{"compound": "tetragonal In2Ga2AlAs5", "space_group": "I-4m2", "system": "+1.6% biaxial strain in the (001) plane, other dimensions held", "method": "DFT-r2SCAN", "remark": "without LO-TO splitting", "highest-frequency Γ mode without LO–TO splitting [1/cm]": 353}
{"compound": "MgSbSe2Br", "space_group": "C2/m", "method": "DFT-PBEsol", "B0 [GPa]": 32}